Simulation summary

1. VN [P63/mmc]: GFN1-xTB (tight binding) energy relative to the rocksalt structure 112.6 meV/atom
2. BaS [F-43m]: DFT (PBEsol) energy relative to the rocksalt structure 280.4 meV/atom
3. YN [P4/nmm]: DFT (PBEsol) energy relative to the rocksalt structure 490.4 meV/atom
4. B4 MgS, Cmc21 symmetry before relaxation: WC (remark: doubtful: it includes the strain energy of another functional's geometry) energy relative to the rocksalt structure 71.19 meV/atom
5. MgO [Pm-3n]: DFT (PBEsol) energy relative to the rocksalt structure 200.2 meV/atom
6. NbN [P63mc]: DFT (PBEsol) (remark: doubtful: it includes the strain energy of another functional's geometry) energy relative to the rocksalt structure 286.0 meV/atom
7. GeTe [P63mc]: optB88-vdW energy relative to the rocksalt structure 142.1 meV/atom
8. h-ScN [P63/mmc], initially wurtzite: DFT (PBEsol) energy relative to the rocksalt structure 146.6 meV/atom
9. wurtzite AlN [P63mc]: DFT-LDA (remark: doubtful: it includes the strain energy of another functional's geometry) energy relative to the rocksalt structure -97.45 meV/atom
10. PbSe [P63/mmc]: GFN1-xTB (tight binding) energy relative to the rocksalt structure 110.8 meV/atom
11. B2 LiCl: DFT (PBE) energy relative to the rocksalt structure 282.6 meV/atom
12. LuSe [P63/mmc]: DFT (PBE) (remark: doubtful: it includes the strain energy of another functional's geometry) energy relative to the rocksalt structure 19.65 meV/atom
13. CdSe [P63/mmc]: LDA (VWN) (remark: doubtful: it includes the strain energy of another functional's geometry) energy relative to the rocksalt structure 34.02 meV/atom
14. TlCl [F-43m]: DFT (PBEsol) energy relative to the rocksalt structure 103.2 meV/atom
15. SmTe [P63/mmc], NiAs-type input structure: r2SCAN meta-GGA (remark: doubtful: it includes the strain energy of another functional's geometry) energy relative to the rocksalt structure 127.1 meV/atom
16. InSb [Cmcm]: MS2 (remark: doubtful: it includes the strain energy of another functional's geometry) energy relative to the rocksalt structure -10.39 meV/atom